Calculated properties

monoclinic HfO2 (P2_1/c), defect pair of nitrogen substituting for oxygen and lithium in an interstitial position, charge -1, spin 1/2, on the O site with 4 Hf at a mean 2.20 Å, about C1 symmetry, nucleus: Hf with 7 O at 2.11 to 2.26 Å and 1 Li at 2.80 Å, with the most spin
functional: PBEsol on HSE06 geometries
remark: hardly checked against measurements for such a metal; this charge is never the stable one; the orbital term is left out, and may be large; the isotropic part lacks core polarization
¹⁷⁷Hf Fermi contact hyperfine interaction: -9.33 MHz
axial part (A∥ − A_iso)/2 of the ¹⁷⁷Hf hyperfine tensor: 6.04 MHz

wurtzite AlN (P63mc), Be on Al's site next to Hf on Al's site, charge -1, spin 1/2, about C1 symmetry, nucleus: Hf with 5 N at 2.00 to 2.74 Å, part of the defect and with the most spin
functional: hybrid DFT (HSE06)
remark: hardly checked against measurements for such a metal; the orbital term is left out, and may be large; the isotropic part lacks core polarization
¹⁷⁷Hf Fermi contact hyperfine interaction: 90.5 MHz
axial part (A∥ − A_iso)/2 of the ¹⁷⁷Hf hyperfine tensor: 19.4 MHz

ordered Hf0.5Zr0.5O2 (Pc), defect pair of nitrogen substituting for oxygen and tantalum substituting for hafnium, polar orthorhombic phase, Hf and Zr in alternate (001) planes, charge +1, spin 1/2, on the O site with 2 Hf and 1 Zr at a mean 2.11 Å, about C1 symmetry, nucleus: Hf with 6 O at 2.03 to 2.24 Å and 1 N at 2.25 Å, 2.25 Å from the atom with the most spin
functional: DD-PBE0 on HSE06 geometries
remark: hardly checked against measurements for such a metal; this charge is never the stable one; the isotropic part lacks core polarization
¹⁷⁷Hf Fermi contact hyperfine interaction: -15.1 MHz
axial part (A∥ − A_iso)/2 of the ¹⁷⁷Hf hyperfine tensor: -0.57 MHz

alpha-quartz SiO2 (P3221), Hf on Si's site next to interstitial Li, charge 0, spin 1/2, about C2 symmetry, nucleus: Hf with 4 O at 1.94 to 2.05 Å, part of the defect and with the most spin
functional: r2SCAN on HSE06 geometries
remark: hardly checked against measurements for such a metal; this charge is never the stable one; the orbital term is left out, and may be large; the isotropic part lacks core polarization
¹⁷⁷Hf Fermi contact hyperfine interaction: 723 MHz
axial part (A∥ − A_iso)/2 of the ¹⁷⁷Hf hyperfine tensor: 7.61 MHz

θ-Al2O3 (C2/m), Hf on Al's site next to Si on Al's site, charge +1, spin 1/2, on the Al site with 4 O at a mean 1.77 Å and the Al site with 6 O at a mean 1.93 Å, about Cs symmetry, nucleus: Hf with 6 O at 2.03 to 2.25 Å, part of the defect and with the most spin
functional: r2SCAN on HSE06 geometries
remark: hardly checked against measurements for such a metal; this charge is never the stable one; the orbital term is left out, and may be large; the isotropic part lacks core polarization
¹⁷⁷Hf Fermi contact hyperfine interaction: 231 MHz
axial part (A∥ − A_iso)/2 of the ¹⁷⁷Hf hyperfine tensor: -9.13 MHz

zircon-type HfSiO4, defect pair of fluorine substituting for oxygen and titanium substituting for hafnium, charge -1, spin 1, about Cs symmetry, nucleus: Hf with 8 O at 2.10 to 2.31 Å, 3.55 Å from the atom with the most spin
functional: r2SCAN on HSE06 geometries
remark: hardly checked against measurements for such a metal; the isotropic part lacks core polarization
¹⁷⁷Hf Fermi contact hyperfine interaction: 6.61 MHz
axial part (A∥ − A_iso)/2 of the ¹⁷⁷Hf hyperfine tensor: -0.17 MHz